Task: estimate the rev-vdW-DF2 result for the elementary step H2O* → OH* + H* on C2H5-covered Ru(10-15) with 5.9 preadsorbed C2H5 per nm² (in-plane cell area 1.35 nm²) (remark: this method missed its lab check on clean surfaces' barriers; the layer rearranges into a lower form than its reference; the layer has a lower arrangement that the search missed; the search may have missed a lower arrangement of the layer).
Answer: activation energy of the reverse reaction from the separately adsorbed products 1.26 eV

Q: What does RPBE//rev-vdW-DF2 give for CH3CH2I(ads) → C2H5(ads) + I(ads) on Ir(111) at an I precoverage of 4.8 nm⁻² (in-plane cell area 1.03 nm²) (remark: further bonds break past the saddle)?
A: The activation energy of the reverse reaction from the separately adsorbed products is 0.82 eV and the transition-state energy relative to that on the clean surface, both referenced to the gas phase is 1.08 eV.

Task: estimate the RPBE//rev-vdW-DF2 result for the reaction SiH3CH3* → CH3* + SiH3* on Ru/Si-terminated CsCl-type RuSi(110) precovered with 7.2 Cl per nm² (0.97 nm² cell) (remark: the surface itself rearranges; the layer rearranges into a higher form than its reference, and a lower one may exist; the barrier may be too high, as the path starts above the reactants' lowest state).
Answer: activation energy of the reverse reaction from the separately adsorbed products 1.13 eV